Within HISS, a (100)-oriented surface of Ga3Mn2 [P4/m] (9.0 Å film) is found to have a density of states within about 0.2 eV of the Fermi energy of 0.269 states/eV per atom, a spin polarization ratio near the Fermi energy of -13.97 % and a maximum local spin moment of 4.324 μB.
Within r²SCAN, the (001) surface of Fe [Fm-3m] (10.2 Å film) is found to have a density of states within about 0.2 eV of the Fermi energy of 0.820 states/eV per atom, a spin polarization ratio near the Fermi energy of -69.09 % and a maximum local spin moment of 2.918 μB.
Within PBEsol, In3Se2 [R-3m] is found to have a density of states within about 0.2 eV of the Fermi energy of 0.299 states/eV per atom.
A (110)-oriented surface of AuCu2Zn [Pmmm] (4.4 Å film) was studied in HSE06 (remark: doubtful), where its density of states within about 0.2 eV of the Fermi energy equals 0.275 states/eV per atom.
Within vdW-DF-C09, a (010)-oriented surface of Al2CuMgPd2Y3 [Amm2] (18.5 Å film) is found to have a density of states within about 0.2 eV of the Fermi energy of 0.676 states/eV per atom.
A (001)-oriented surface of Al2NiSr [Cmcm] (10.7 Å film) was studied in PBEsol (remark: doubtful), where its density of states within about 0.2 eV of the Fermi energy equals 0.646 states/eV per atom.
BaGeNi2 [R-3m] was studied in HSE06, where its density of states within about 0.2 eV of the Fermi energy equals 0.588 states/eV per atom and its average Fermi velocity equals 5.218 10⁵ m/s.
A (100)-oriented surface of CrIr3 [Pmmn] (8.5 Å film) was studied in vdW-DF-C09, where its density of states within about 0.2 eV of the Fermi energy equals 1.099 states/eV per atom, its spin polarization ratio near the Fermi energy equals 9.26 % and its maximum local spin moment equals 2.191 μB.
A (11-20)-oriented film of Al4Co2PtRu (about 8 Å thick ({110} on the underlying cubic axes), with Ge for the outermost Al) was studied in PBEsol, where its density of states within about 0.2 eV of the Fermi energy equals 0.552 states/eV per atom.
A (110)-oriented surface of AuPt5 [P4/mmm] (9.9 Å film) was studied in HSE06 (remark: doubtful), where its density of states within about 0.2 eV of the Fermi energy equals 0.942 states/eV per atom.
The (010) surface of Pd6ZnIn5 [C2/m] (20.5 Å film) was studied in r2SCAN+SOC, where its density of states within about 0.2 eV of the Fermi energy equals 0.355 states/eV per atom.
A free-standing 2D crystal of 1T-tantalum carbosulfide (3 layers) was studied in HSE06+D3(BJ), where its density of states within about 0.2 eV of the Fermi energy equals 0.209 states/eV per atom.
Within BEEF-vdW, a (110)-oriented surface of CoGeNiZn [F-43m] (4.0 Å film) is found to have a density of states within about 0.2 eV of the Fermi energy of 1.037 states/eV per atom, a spin polarization ratio near the Fermi energy of -21.54 % and a maximum local spin moment of 0.763 μB.
Within r²SCAN, a (10-10)-oriented surface of Cu4Ge2Ti3 [P-62m] (5.3 Å film) is found to have a density of states within about 0.2 eV of the Fermi energy of 0.915 states/eV per atom.
Within PBEsol, a (110)-oriented surface of Fe5TaTi4 [P4/mmm] (6.2 Å film) is found to have a density of states within about 0.2 eV of the Fermi energy of 0.997 states/eV per atom, a spin polarization ratio near the Fermi energy of -31.90 % and a maximum local spin moment of 1.019 μB.
AgAlMg6 [I4/mmm] was studied in HSEsol, where its density of states within about 0.2 eV of the Fermi energy equals 0.309 states/eV per atom.
A (110)-oriented surface of Ge4IrRh [I4_1/amd] (6.2 Å film) was studied in rVV10, where its density of states within about 0.2 eV of the Fermi energy equals 0.498 states/eV per atom.
Ge2Nb2Ta [P4/mbm] was studied in rev-vdW-DF2, where its density of states within about 0.2 eV of the Fermi energy equals 0.580 states/eV per atom.
A (100)-oriented surface of CuTaTi [P4/nmm] (8.0 Å film) was studied in r2SCAN+D3(BJ), where its density of states within about 0.2 eV of the Fermi energy equals 0.860 states/eV per atom.
CTi4 [R-3m] was studied in PBEsol, where its density of states within about 0.2 eV of the Fermi energy equals 1.129 states/eV per atom.
Within HISS, a (100)-oriented surface of ScTe2 [Immm] (11.7 Å film) (remark: doubtful) is found to have a density of states within about 0.2 eV of the Fermi energy of 0.301 states/eV per atom.
A (010) film of IrNiO4 (about 12 Å thick ({110} on the underlying tetragonal axes), with S for the outermost O) was studied in HSE06, where its density of states within about 0.2 eV of the Fermi energy equals 0.149 states/eV per atom, its spin polarization ratio near the Fermi energy equals 58.75 % and its maximum local spin moment equals 1.407 μB.
Within r²SCAN, a (110)-oriented surface of Cu4Pd5W [P4/mmm] (3.9 Å film) is found to have a density of states within about 0.2 eV of the Fermi energy of 0.675 states/eV per atom.
Within HISS, a (10-10)-oriented surface of CLa3Sb [P6_3/mmc] (12.1 Å film) is found to have a density of states within about 0.2 eV of the Fermi energy of 0.888 states/eV per atom.